Simulation summary

| Compound | Symmetry | System | Theory | Remark | Result |
|---|---|---|---|---|---|
| NiSi2 | Fm-3m | Be on Ni's site | RPBE | not checked against measurements | elastic dipole P, with Pij = P δij (positive for expansion of the host) 0.8 eV |
| fcc Co | - | Mg_{Co} | RPBE | this method missed its lab check | elastic dipole P, with Pij = P δij (positive for expansion of the host) 6.6 eV |
| zinc-blende SiGe | - | Zn_{i}, ordered phase of the alloy, minimum-energy defect configuration at each q | DFT (r2SCAN) | not checked against measurements | diagonal component of the isotropic elastic dipole tensor, P11 = P22 = P33 (charge state +1, EF at VBM, positive for lattice expansion) 7.0 eV |
| beta-NiAl | - | W_{Ni} | DFT (PBEsol) | not checked against measurements | elastic dipole P, with Pij = P δij (positive for expansion of the host) 9.3 eV |
| C | Fd-3m | W_{C}, global-minimum configuration found for each charge state | DFT (r2SCAN) | - | diagonal component of the isotropic elastic dipole tensor, P11 = P22 = P33 (charge state 0, positive for lattice expansion) 43.5 eV |
| bcc Mo | - | Nb_{Mo} | RPBE | the same calculation in PBEsol missed its lab check | elastic dipole P, with Pij = P δij (positive for expansion of the host) 3.2 eV |
| rock-salt TaC | - | O_{C} | RPBE | not checked against measurements | elastic dipole P, with Pij = P δij (positive for expansion of the host) 3.8 eV |
| diamond cubic Si | Fd-3m | Ti_{i}, global-minimum configuration found for each charge state | DFT (r2SCAN) | - | diagonal component of the isotropic elastic dipole tensor, P11 = P22 = P33 (charge state +1, EF at VBM, positive for lattice expansion) 5.3 eV |
| 3C-SiC | F-43m | Li_{i}, in the lowest-energy configuration along its migration path | DFT (r2SCAN) | not checked against measurements | diagonal component of the isotropic elastic dipole tensor, P11 = P22 = P33 (charge state +1, EF at VBM, positive for lattice expansion) 7.0 eV |
| Rh | Fm-3m | W on Rh's site | RPBE | the same calculation in PBEsol missed its lab check | elastic dipole P, with Pij = P δij (positive for expansion of the host) 2.6 eV |
| diamond-cubic Ge | Fd-3m | interstitial Ar, in the lowest form on its migration path | DFT (PBEsol) | the same calculation in r2SCAN missed its lab check | diagonal component of the isotropic elastic dipole tensor, P11 = P22 = P33 (charge state 0, positive for lattice expansion) 12.1 eV |
| 3C-Ag | - | Hf_{Ag} | RPBE | the same calculation in PBEsol missed its lab check | elastic dipole P, with Pij = P δij (positive for expansion of the host) 0.9 eV |
| zinc-blende GaAs | F-43m | interstitial Ru, in its lowest form at each charge | hybrid DFT (HSE06) | - | diagonal component of the isotropic elastic dipole tensor, P11 = P22 = P33 (charge state 0, positive for lattice expansion) 3.9 eV |
| fluorite-type CoSi2 | Fm-3m | Co on Si's site | RPBE | not checked against measurements | elastic dipole P, with Pij = P δij (positive for expansion of the host) 0.0 eV |
| c-BN | - | Cr_{B}, global-minimum configuration found for each charge state | DFT (r2SCAN) | not checked against measurements | diagonal component of the isotropic elastic dipole tensor, P11 = P22 = P33 (charge state +1, EF at VBM, positive for lattice expansion) 23.0 eV |
| rock-salt ZrN | - | Sc_{Zr} | RPBE | not checked against measurements | elastic dipole P, with Pij = P δij (positive for expansion of the host) -1.9 eV |
| Cu | Fm-3m | Mn on Cu's site | DFT (r2SCAN) | the same calculation in PBEsol missed its lab check | elastic dipole P, with Pij = P δij (positive for expansion of the host) 3.6 eV |
| rock-salt TiC | Fm-3m | interstitial B, in the lowest form on its migration path | RPBE | not checked against measurements | elastic dipole P, with Pij = P δij (positive for expansion of the host) 10.6 eV |
| fcc Ir | - | Hf_{Ir} | RPBE | the same calculation in PBEsol missed its lab check | elastic dipole P, with Pij = P δij (positive for expansion of the host) 10.4 eV |
| cubic BAs | F-43m | interstitial Mg, in the lowest form on its migration path | hybrid DFT (HSE06) | not checked against measurements | diagonal component of the isotropic elastic dipole tensor, P11 = P22 = P33 (charge state +2, EF at VBM, positive for lattice expansion) 15.8 eV |
| MgO | Fm-3m | Zn on Mg's site, in its lowest form at each charge | DFT (r2SCAN) | not checked against measurements | diagonal component of the isotropic elastic dipole tensor, P11 = P22 = P33 (charge state 0, positive for lattice expansion) 0.9 eV |
| Ta | Im-3m | Mg_{Ta} | DFT (PBEsol) | this method missed its lab check | elastic dipole P, with Pij = P δij (positive for expansion of the host) 2.0 eV |
| B2 RuAl | Pm-3m | S_{Al} | RPBE | not checked against measurements | elastic dipole P, with Pij = P δij (positive for expansion of the host) -3.1 eV |
| zinc-blende ZnS | - | Al_{Zn}, global-minimum configuration found for each charge state | hybrid DFT (HSE06) | not checked against measurements | diagonal component of the isotropic elastic dipole tensor, P11 = P22 = P33 (charge state +1, EF at VBM, positive for lattice expansion) 1.0 eV |